## NiAuAg₆In₄ (Cm)
revTPSS results
remark: doubtful: it includes the strain energy of another functional's geometry
enthalpy of mixing ΔH_mix from the Pm end members NiAg₃In₂ and AuAg₃In₂: 0.945 meV/atom